First-principles data

SiCl4 on CoSi(100) (Co/Si termination) precovered by N,N′-diisopropylacetamidinate at 1.3 per nm², 1.56 nm² cell, iPr-amd: N,N'-diisopropylacetamidinate / optB88-vdW//rev-vdW-DF2 (remark: the same calculation in rev-vdW-DF2 missed its lab check on clean surfaces) / energy of adsorption (negative = exothermic) -0.66 eV
bare, unpassivated NiSi(010) (space group No. 62, Pnma setting, b shortest), surface Si atom (bonded to 4 Ni and Si, and to N of the adsorbate; level with the adsorbate-free surface's top heavy atom) beside intact adsorbed tBuNH2, at a coverage of 0.89/nm² / r2SCAN ΔSCF on r2SCAN+rVV10 geometries (remark: its lab check passed, but had no case like this; the thin slab distorts; the surface is metastable, as it has a lower form) / Si 2p3/2 core-level binding energy (CLBE, Fermi-level reference, aligned to one measured peak) 99.85 eV / Si 2p3/2 binding energy shift relative to the substrate peak 0.28 eV / Si 2p3/2 CLS in the initial-state approximation, relative to the substrate peak 0.17 eV / final-state term of ΔEB(Si 2p3/2) relative to the substrate peak 0.11 eV
diffusion of the interstitial O along the (113) twin boundary in C54 TiSi2, with a the shortest axis and c the longest / r2SCAN (remark: not checked against measurements) / segregation energy of the defect from the TiSi2 lattice interior (negative = trapped at the boundary) -2.11 eV
rhombohedral LaAlO3 [R-3c, no. 167], defect pair of Mg substituting for Al and Si substituting for Al (Mg(Al)–Si(Al)), charge 0, atom: Si with 6 O at 1.75 to 1.83 Å, part of the defect / PBEsol ΔSCF on r2SCAN geometries (remark: such values missed their lab check; the frozen core may make Si's shifts 10 to 20% too large) / Si 2p BE shift referenced to the silicon-on-aluminum defect with charge +1 -0.20 eV
VN [Fm-3m, no. 225] / r2SCAN (remark: in r2SCAN the structure is unstable, or nearly so, even before it's strained) / unit cell dimension a 4.099 Å [lab value: a = 4.139 Å (face centred cubic)]
InGaZnO4 [P2/m, no. 10], defect pair of Li substituting for Zn and Sn substituting for Ga (Li(Zn)–Sn(Ga)), Ga and Zn ordered in rows, charge +1, spin 1/2, about C1 symmetry, nucleus: Sn with 5 O at 1.96 to 2.08 Å, part of the defect, 4.14 Å from the atom with the most spin / HSE06 / Voronoi spin population of the atom 0.000 electrons
(2×2) reconstruction of clean InP(111)A, reaction InCl(g) → InCl* (adsorption of a growth species), periodic surface cell, 1.80 nm² / RPBE//r2SCAN+rVV10 (remark: not checked against measurements) / reaction energy for adsorption (negative if exothermic) -0.24 eV
aqueous reaction H2O + C6H10O3Si2 (SMILES O[Si](O)(O[SiH3])c1ccccc1) → SiH3(OH) + C6H8O3Si (SMILES O[Si](O)(O)c1ccccc1), 1 M undissociated species in pure water, implicit solvent only / LC-ωPBE-D3(BJ)/SMD//B3LYP-D4 (remark: checked against only a few measurements) / ΔG_rxn at 25 °C 8.6 kJ mol⁻¹
BHCl2 on Rh(100) / RPBE//rev-vdW-DF2 (remark: the same calculation in rev-vdW-DF2 missed its lab check on binding energies) / Gibbs adsorption energy within the harmonic approximation at 200 °C and 10 Pa 0.28 eV / Gibbs adsorption energy within the harmonic approximation at 300 °C and 10 Pa 0.53 eV / Gibbs adsorption energy within the harmonic approximation at 400 °C and 10 Pa 0.77 eV
a-In–Ga–Zn–O with cation ratio In:Ga:Zn = 2:3:1, O atom (bonded to 1 In and 2 Ga; 3.28 Å from the defect) at an O vacancy holding two H (charge +2; as one H on metal and a hydroxyl; the missing O was bonded to 1 In and 2 Ga; nearest metals Ga at 1.9 Å, In at 1.9 Å, Ga at 3.1 Å, Ga at 3.2 Å and Ga at 3.6 Å) / LAK on r2SCAN geometries (remark: such values missed their lab check; a learned potential made the glass; includes a lasting rearrangement of the glass; the sign means little, as η is near 1) / nuclear quadrupole coupling constant C_Q of ¹⁷O -2.67 MHz
clean Si0.5Ge0.5(001)-2×1, band of the Si-H stretch of SiH2 bonded to C and Si (2 modes per cell) at the reacting site after the step SiH3CH3(g) → SiH2CH3* + H* (at the two atoms of one dimer (bare Si and bare Si)), supercell cross-section 2.5 nm² / PBEsol (remark: not checked against measurements; the product may have lower forms) / IR band intensity per simulation cell (electric field along the surface normal) 14 km/mol
β-Ga2O3 [C2/m, no. 12], defect pair of Hf substituting for Ga and an O self-interstitial (Hf(Ga)–O(i)), defect charge 0, S = 1/2, Ga position (6 × O, d_avg = 2.00 Å), ~C1 point symmetry / PBEsol on HSE06 geometries (remark: this charge is never the stable one) / N↑ − N↓ summed over all Ga atoms -0.01 electrons / N↑ − N↓ summed over all Hf atoms -0.01 electrons / N↑ − N↓ summed over all O atoms 1.02 electrons
tetragonal SrTiO3, Ag substituting for Ti (Ag(Ti)), charge -2, spin 1/2, about Ci symmetry, nucleus: O with 1 Ti at 1.84 Å, 1 Ag at 2.07 Å and 4 Sr at 2.61 to 2.94 Å, 2.07 Å from the atom with the most spin, mean of 2 alike / HSE06 (remark: some of the distortion may be the host's own) / isotropic ¹⁷O HFCC -75.7 MHz / electron–nuclear dipolar coupling constant T for ¹⁷O (A∥ = A_iso + 2T) -18.8 MHz / ¹⁷O NQCC -3.29 MHz / electric field gradient asymmetry parameter 0.07 / Voronoi spin population of the atom 0.114 electrons / s-orbital spin population in the atom's PAW sphere 0.009 electrons
o-HfO2 [Pca2_1, no. 29], In substituting for Hf (In(Hf)), charge -2, spin 1/2, about C1 symmetry, nucleus: O with 3 Hf at 2.05 to 2.14 Å, 2.55 Å from the atom with the most spin / r2SCAN on HSE06 geometries (remark: this charge is never the stable one; the electron may be partly the host's own) / ¹⁷O NQCC -1.02 MHz / Voronoi spin population of the atom 0.052 electrons
organosilicate glass (SiCOH) with one methyl group to each Si (modelled as Si22C22O33H66), reaction Si-CH3 + HBr → Si-Br + CH4 of one molecule with one Si-CH3 bond, at one 1.84 Å bond picked for a low transition state, with the attacked Si bonded to 3 O and 1 C, and the leaving C to 3 H and 1 Si at angles of 111°, 111° and 112° to the bond / r2SCAN on r2SCAN+rVV10 geometries (remark: the same calculation in r2SCAN+rVV10 missed its lab check on reaction energies; the glass is a bond-switching model) / ΔE_rxn (vs. free molecule + empty glass, by-product removed to the gas phase, negative = favourable) -0.94 eV
a-In–Ga–Zn–O with cation ratio In:Ga:Zn = 2:1:3, Zn atom (neighbours O at 1.92, 1.93 and 2.04 Å; H at 1.69 Å; nearest metal In at 2.76 Å; 1.69 Å from the defect) at an O vacancy holding one H (charge +1; as H on metal; the missing O was bonded to 1 In, 1 Ga and 1 Zn; nearest metals Zn at 1.9 Å, In at 2.2 Å, In at 3.0 Å, Zn at 3.1 Å and Zn at 3.1 Å) / LAK on r2SCAN geometries (remark: such values missed their lab check; a learned potential made the glass; includes a lasting rearrangement of the glass) / ⁶⁷Zn quadrupole coupling constant (C_Q) 15.9 MHz / quadrupolar asymmetry parameter ηQ 0.70
HfSiO4 [I41/amd], Si on Hf's site next to Si on Hf's site, charge -1, spin 1/2, about C1 symmetry, nucleus: Si with 4 O at 1.67 to 2.07 Å, part of the defect and with the most spin / HSE06 (remark: this charge is never the stable one) / Voronoi spin population of the atom 0.577 electrons / s-orbital spin population in the atom's PAW sphere 0.175 electrons / p contribution to the site's PAW-sphere spin magnetisation 0.160 electrons / d-projected spin magnetization within the atom's PAW sphere 0.014 electrons
gas-phase dissociative ionization e⁻ + Pt(CO)3(PMe3) → Pt(CO)2(PMe3)⁺ + CO + 2 e⁻ / ωB97M-V//ωB97X-D3(BJ) (remark: not checked against measurements) / minimum energy thermochemically required for the reaction at 0 K 7.64 eV
reaction Ir(EtCp)(chd)* → Ir(EtCp)* + chd* on Ir(111) precovered with 5.6 NH per nm², 1.61 nm² cell, chd: 1,3-cyclohexadiene / optB88-vdW//rev-vdW-DF2 (remark: the same calculation in rev-vdW-DF2 missed its lab check on clean surfaces' barriers; the surface itself rearranges; counts from the reactant's rearranged layer; the top may be too high, as its layer is in a higher form than the reactant's; the search may have missed a lower arrangement of the layer; the clean surface's value is doubtful; DFT didn't follow the whole path; it binds differently on the clean surface) / TS energy shift, covered minus clean surface, gas-referenced 1.73 eV
NiAl [Pm-3m, no. 221], random distribution of In on the Al sublattice, 6.1 defects per 100 lattice sites, i.e. 12% of the Al sublattice / PBEsol / r.m.s. atomic displacement √⟨u²⟩ relative to the lattice sites 0.09 Å / ε_max, largest principal strain against the volume-matched perfect crystal, in any cell, ±2 pp 0.5 %
H-terminated Ge(111) (one H per top Ge atom) with 0.8 H per nm² replaced by F, removal of one surface atom as GeF(g), 1.25 nm^2 surface supercell / rev-vdW-DF2//r2SCAN+rVV10 (remark: not checked against measurements; an upper bound) / E_rem, lowest value among the sites found, any ligands sourced from the surface 3.99 eV
I-covered Au(100) at a coverage of 8.9 I atoms/nm², starting from the clean surface, reaction I(g) → I(surface), 1.34 nm^2 surface supercell / rev-vdW-DF2//r2SCAN+rVV10 (remark: r2SCAN+rVV10 missed its lab check; a rebuilt layer, which a real surface needn't reach) / mean ΔE_rxn from zero up to this coverage -1.96 eV
amorphous oxide of In and Ga in the atomic ratio 1:1, O atom (bonded to 3 In; 3.00 Å from the defect) at an O vacancy (charge +2; the missing O was bonded to 3 In and 1 Ga; nearest metals In at 2.4 Å, In at 2.4 Å, Ga at 2.5 Å, In at 2.6 Å and Ga at 3.1 Å) / r2SCAN (remark: such values missed their lab check; a learned potential made the glass; includes a lasting rearrangement of the glass) / nuclear quadrupole coupling constant C_Q of ¹⁷O 5.54 MHz / quadrupolar asymmetry parameter ηQ 0.28
Mg_2 on TiN(111):NH, with NH in all sites of the next N layer, most stable isomer lying flat on the surface / r2SCAN+rVV10 (remark: an idealized termination) / minimum Mg–Mg distance within the cluster 2.98 Å / nearest-neighbor distance to a surface N atom 2.09 Å / Bader charge transfer from the cluster to the support (positive when the cluster loses electrons) 2.30 e / Σm_Hirshfeld over the cluster atoms (spin only) 0.0 μB / metal–support adhesion energy of the whole cluster, with the free cluster held in its adsorbed shape (positive if bound) 3.41 eV